compound; system; method; result
gaseous Ir(C2H4)2I; -; ωB97X-D3(BJ); permanent electric dipole moment (μ) 4.08 D
gaseous Al(OOSi(OSiH3)3)(CH3CH(CH3)O)(CH3); -; ωB97X-D3(BJ); permanent electric dipole moment (μ) 2.98 D
gaseous SbH2(NCO); name: dihydrido(isocyanato)antimony; ωB97M-V without VV10//ωB97X-D3(BJ); magnitude of the dipole moment 3.30 D
gaseous SeH(SMe); -; PBE0-D3(BJ); "magnitude of the dipole moment 1.59 D; highest occupied molecular orbital eigenvalue, ε_HOMO -6.92 eV; theoretical H-L gap 5.78 eV; vibrational zero-point energy 122.6 kJ mol⁻¹; standard entropy S° at 298 K 314 J/(mol K); calculated harmonic wavenumber of the strongest IR absorption band 2366 cm^-1"
pair of neutral Co and Ge atoms in vacuum; lowest state found, a positive value means Ge is the positive end of the dipole; scalar-relativistic r2SCAN; "μ(R = 0.6 Å) 1.47 D; μ(R = 0.7 Å) 0.11 D; μ(R = 0.8 Å) 0.32 D; μ(R = 0.9 Å) 0.07 D; μ(R = 1 Å) -1.05 D; μ(R = 1.1 Å) 1.50 D"
gaseous P(iPr)Cl2; -; PBE0-D3(BJ); "magnitude of the dipole moment 2.46 D; highest occupied molecular orbital eigenvalue, ε_HOMO -7.32 eV; theoretical H-L gap 6.42 eV; vibrational zero-point energy 256.9 kJ mol⁻¹; standard entropy S° at 298 K 381 J/(mol K); calculated harmonic wavenumber of the strongest IR absorption band 510 cm^-1"
gaseous Ga(dmap)3; dmap: 1-dimethylamino-2-propoxo; PBE0-D3(BJ); "magnitude of the dipole moment 0.97 D; highest occupied molecular orbital eigenvalue, ε_HOMO -6.11 eV; theoretical H-L gap 5.89 eV; vibrational zero-point energy 1363.0 kJ mol⁻¹; standard entropy S° at 298 K 730 J/(mol K); calculated harmonic wavenumber of the strongest IR absorption band 3009 cm^-1"
gaseous Si(OCH3)2(OC6H5)(CH2CH2CH3); -; ωB97X-D3(BJ); permanent electric dipole moment (μ) 0.93 D
gaseous WCl3; -; PBE0-D3(BJ); "μ_D 0.00 D; orbital energy of the HOMO, ε_HOMO -6.62 eV; theoretical H-L gap 3.74 eV; E_ZPE 9.0 kJ mol⁻¹; standard entropy S° at 298 K 349 J/(mol K)"
gaseous Si(SiH3)F2; name: difluoro(silyl)silicon; ωB97M-V without VV10//ωB97X-D3(BJ); magnitude of the dipole moment 1.80 D
gaseous NiCp2; name: bis(cyclopentadienyl)nickel; ωB97M-V without VV10//ωB97X-D3(BJ); magnitude of the dipole moment 0.00 D
pair of neutral Ca and Ir atoms in vacuum; lowest state found, a positive value means Ir is the positive end of the dipole; scalar-relativistic r2SCAN; "μ(R = 0.7 Å) -1.99 D; μ(R = 0.8 Å) -1.16 D; μ(R = 0.9 Å) -1.11 D; μ(R = 1 Å) -1.61 D; μ(R = 1.1 Å) -2.36 D; μ(R = 1.2 Å) -3.18 D"